1. CO adsorbed on Rh(111) with an O precoverage of 7.9 nm⁻², lateral cell area: 1.01 nm²: rev-vdW-DF2 (remark: the layer rearranges into a higher form than its reference, and a lower one may exist; the search may have missed a lower arrangement of the layer) shortest adsorbate-to-substrate C–Rh bond distance 1.85 Å, r(C–O) within the adsorbate 1.15 Å
2. hydroxyl-terminated α-Al2O3(0001) (bridging OH, 15.3 nm⁻²), ordered monolayer of the silanetriol C8H20O3Si (O-H* + R-Si(OH)3 → O-Si(OH)2R* + H2O, R = octyl), coverage 5.11 molecules nm⁻², 1 per surface cell: BEEF-vdW on rev-vdW-DF2 geometries (remark: this kind of calculation missed its lab check; such changes were mostly too negative; the silanes aren't cross-linked) work function change upon coating (vacuum level shift, no band bending) 1.01 eV
3. diamond cubic Si (Fd-3m), vacancy of Si, net spin 0 μB at charge 0 and 1 μB at charge -1: r2SCAN + one-dimensional multiphonon theory with HSE06 coupling (remark: the spin is unsure; the carrier changes its orbital on the way; from an extrapolated curve; such values missed their lab check badly, and real capture can be far faster) direct non-radiative multiphonon capture cross-section for electrons at 300 K, defect initially in charge state 0 1.8e-15 cm²
4. α-cristobalite SiO2(101) with 4.9 single silanols per nm², Zr atom (bonded to 4 I, and to O of the surface) of intact adsorbed ZrI4, coverage 0.61 per nm²: r2SCAN ΔSCF on r2SCAN+rVV10 geometries (remark: its lab check passed, but had no case like this; its calibration, in a metal, may not carry over; less sure for a transition metal in a compound) Zr 3d5/2 BE (vs. E_vac of the adsorbate-free surface, one-point calibration to experiment) 187.44 eV
5. O vacancy near the interface of Hf0.5Zr0.5O2/SiO2 on Si(001), 4.7 Å into the amorphous Hf0.5Zr0.5O2 from interface 3, the second interface of SiO2 with Hf0.5Zr0.5O2, at a site bonded to 2 Hf + 1 Zr: DFT-HSE06 (remark: one site in one model; the glass itself may hold the carrier; includes a wider rearrangement of the stack; not converged with the cell's size; a lower structure may be missing; this method missed its lab check) ε(+2/0) − E_VBM, Si 1.01 eV, Ec − E(+2/0), Si 0.11 eV, thermodynamic transition level ε(+2/0) relative to the valence band maximum of amorphous Hf0.5Zr0.5O2 4.23 eV, energy from the +2/0 transition level up to the amorphous Hf0.5Zr0.5O2 CBM 1.08 eV, thermodynamic transition level ε(+2/0) relative to the valence band maximum of amorphous SiO2 4.87 eV, energy from the +2/0 transition level up to the amorphous SiO2 CBM 2.60 eV
6. reaction I2* → 2 I* on Al-terminated γ-TiAl(110): optB88-vdW//rev-vdW-DF2 (remark: the same calculation in rev-vdW-DF2 missed its lab check; the saddle is mainly another motion than the bond's breaking) intrinsic activation energy of the surface step, from the adsorbed reactant 0.14 eV, Ea,app (from the gas-phase reactant) -1.20 eV
7. pristine (100) surface of TiN, trimethylgallium adsorbed, slab cell with a surface area of 1.16 nm²: r2SCAN+rVV10 (remark: not checked against measurements) ΔE_ads for the molecularly adsorbed state (negative = stable) -1.57 eV
8. borophosphosilicate glass (BPSG) with 3 B and 2 P atoms per 14 Si atoms (Si28B6P4O75 cell), reaction P-O + NH3 → P-NH2 + H-O of one molecule with one P-O bond, for one reaction site picked to give a low-energy transition state, where O joining 1 B and 1 P at 110° is displaced from P bonded to 4 O, breaking a 1.56 Å bond: transition-state theory on r2SCAN+rVV10 (remark: not checked against measurements; the glass is a bond-switching model; other bonds change too; the highest of 2 saddles; no tunnelling or back reaction) log₁₀(k0/s⁻¹) at 25 °C, with the zero-point term absorbed into the prefactor k0 15.6, log10 of the reaction rate constant k in s⁻¹ at 400 °C, starting from the molecular precursor state beside the bond 5.1, log₁₀(k0/s⁻¹) at 400 °C, with the zero-point term absorbed into the prefactor k0 14.3, log10 of the reaction rate constant k in s⁻¹ at 900 °C, starting from the molecular precursor state beside the bond 8.7, log₁₀(k0/s⁻¹) at 900 °C, with the zero-point term absorbed into the prefactor k0 14.0
9. fcc copper, (111)-oriented single crystal, current direction [10-1], completely diffuse boundary scattering at the surfaces: r2SCAN + a Boltzmann size-effect model electrical resistivity as a 5 nm thin film at 295 K 6.13 μΩ cm, electrical resistivity as a 10 nm thin film at 295 K 4.06 μΩ cm, electrical resistivity as a 20 nm thin film at 295 K 2.93 μΩ cm
10. orthorhombic RhSi (rhodium monosilicide) (Pnma), nitrogen in an interstitial position, P_NH3 = P_H2 = 1 bar, solid solution only, compounds not considered: PBEsol on rescaled r2SCAN geometries (remark: not checked against measurements) log10 of the nitrogen solubility (atoms per host atom) at 100 °C -38.2, log10 of the nitrogen solubility (atoms per host atom) at 400 °C -20.8, log10 of the nitrogen solubility (atoms per host atom) at 800 °C -12.6
11. cyclo[CCHCHCHCH] on the (111) face of C54 TiSi2, Si-terminated: optB88-vdW//rev-vdW-DF2 (remark: the same calculation in rev-vdW-DF2 missed its lab check; the surface itself rearranges) formation energy relative to CH4(g) and H2(g) 5.58 eV
12. gas-phase reaction CoCl2(C2H4) → CoCl2 + C2H4: a collision-limit estimate on r2SCAN-D4//PBE0-D3(BJ) (remark: not checked against measurements) log10 of the upper limit to the high-pressure-limit rate constant (s⁻¹) at 200 °C 7.9, log10 of the upper limit to the high-pressure-limit rate constant (s⁻¹) at 300 °C 9.3, log10 of the upper limit to the high-pressure-limit rate constant (s⁻¹) at 400 °C 10.3
13. Pca2_1 HfO2 (001) slab in vacuum (6 cation layers), c as the polar axis, (1×2) cell, adsorbates: 2 OH⁻ (positive face) and 2 H⁺ (negative face), defects per 52 Å² cell: 2 Nd_Hf and 1 V_O, dopant site: outermost cation layer at the positive polar face: r2SCAN+rVV10 (remark: not checked against measurements; sensitive to the arrangement of H; the k-mesh can miss a band edge; 4f levels left out) ionisation energy EI on the P+ side 6.07 eV, VBM depth below the vacuum level of the negative polar face 5.39 eV, EA of the positively polarized surface 2.32 eV, electron affinity of the negative polar surface 1.65 eV, calculated E_gap (counting any surface states) 3.74 eV
14. a-SiC:H with 42 at.% H (modeled as Si40C44H60), reaction Si-CH3 + NH3 → Si-NH2 + CH4 of one molecule with one Si-CH3 bond, a single bond of length 1.85 Å selected for low TS energy, target Si bound to 4 C, departing C bound to 3 H plus 1 Si at 105°, 111° and 116° from the bond: rev-vdW-DF2 on r2SCAN+rVV10 geometries (remark: barely checked against measurements; the glass is a bond-switching model; probably about 0.2 eV too low, to judge by coupled cluster on molecules) transition state energy ETS (referenced to the free gas and pristine glass) 1.76 eV, reaction barrier measured from the molecule's most stable state beside the bond 1.87 eV
15. Ru(0001), with a full layer of H in fcc hollows, I atom (in I3Si; bonded to Si; one of 3 alike) of reacted SiI4 (split into I3Si (on Ru) and I (on Ru)), coverage 0.99 per nm²: RPBE ΔSCF on r2SCAN+rVV10 geometries (remark: not checked against measurements; other products may be lower) I 3d5/2 XPS chemical shift referenced to I bonded to Si in the free SiI4 molecule after addition of the adsorbate-free surface's work function -2.33 eV
16. amorphous InGaZnO4 with a low mass density of 5.53 g cm⁻³, O atom (bonded to 4 In; 3.01 Å from the defect) at interstitial H (charge +1; as a hydroxyl; nearest metals Zn at 2.5 Å, In at 2.6 Å, In at 2.6 Å, In at 2.7 Å and Ga at 2.9 Å): DFT-r2SCAN (remark: such values missed their lab check; a learned potential made the glass) ¹⁷O NMR quadrupolar coupling parameter C_Q 2.17 MHz, quadrupolar asymmetry parameter ηQ 0.57